Calculated properties

We ran r2SCAN meta-GGA on the (10-10) facet of PbS (lead monosulfide) [P63mc, #186] (film 7.1 angstroms in thickness) and found that its calculated VBM–CBM gap is 1.22 eV. When bulk PbS (phase not stated) is measured, the band gap is 0.41 eV (bulk crystal).
We ran optB88-vdW on an atomically thin sheet of PtS2 (platinum disulphide) [P-3m1, #164] (N = 3 layers) and found that its energy of cleavage is 0.47 J/m^2.
We ran DFT (PBEsol) on the ordered NiGe0.5Si0.5 (100) surface [Pmn21, #31] (film 8.4 angstroms in thickness) and found that its WF is 4.77 eV.
When the KO3Br (11-20) surface [R3m, #160] (film 17.8 angstroms in thickness) is calculated with PBEsol+D3 (remark: doubtful: it includes the strain energy of another functional's geometry), the surface formation energy is 0.37 J/m^2.
We ran DFT (PBEsol) on ZrNb5CN5 [P3m1, #156] and found that its unit-cell parameter a is 3.004 Å and its c-axis lattice parameter is 16.47 Å.
When the (10-10) surface of wurtzite CdSe [P63mc] (15.2 Å film) is calculated with HSE06 hybrid DFT, the calculated VBM–CBM gap is 1.92 eV. Experimentally, bulk CdSe (hexagonal, P63mc) has a band gap of 1.7 eV.
We ran AM05 on a cadmium substitutional on gold (Cd(Au)) (2-fold site) in Au2P3 [C2/m, #12] (1 in every 12 substituted) (remark: doubtful: it includes the strain energy of another functional's geometry) and found that its ΔE_sub is 0.49 eV.
We ran HSE06 hybrid DFT on NaKHCl [I-4m2, #119] and found that its calculated VBM–CBM gap is 4.77 eV.
We ran rev-vdW-DF2 on Ga2AlAs3 [Imm2, #44] and found that its calculated Eg^dir is 0.788 eV.
When an atomically thin sheet of Bi3SbTe6 [Cm, #8] (N = 2 layers) is calculated with HSE06 hybrid DFT, the calculated Eg^dir is 0.823 eV.
When a (001) thin film of In (indium metal) (thickness of about 13 Å, with substitution of the outermost In by Pd) is calculated with DFT (PBEsol) (remark: doubtful), the DOS near EF (about ±0.2 eV) is 0.460 states/eV per atom.
When a neutral indium antisite on the potassium site (In(K)) in KInS2 [R-3m, #166] (28-atom host supercell, chemical potentials taken from the elemental phases) is calculated with r2SCAN meta-GGA (remark: doubtful: it includes the strain energy of another functional's geometry), the formation energy is 2.05 eV.
When Sr2ZrSnO6 [I4/m, #87] is calculated with DFT (PBE) (remark: without LO-TO splitting), the highest Γ-point phonon frequency is 751 cm⁻¹.
When a selenium substitutional on phosphorus (Se(P)) in In3NPAs [P3m1, #156] (1 in every 4 substituted) is calculated with AM05, the DOS near EF (about ±0.4 eV) is 0.117 states/eV per atom.
When the polar orthorhombic hafnium(IV) oxide (100) surface [Pca21, #29] (film 10.4 angstroms in thickness) is calculated with DFT (PBEsol), the electron affinity χ is 3.00 eV. Experiment gives HfO2 (phase not stated) an electron affinity of 2.5 eV.
When an atomically thin sheet of Sb3GaSe2S2Te2 is calculated with r²SCAN+D3(BJ) (remark: doubtful), the IP is 4.96 eV.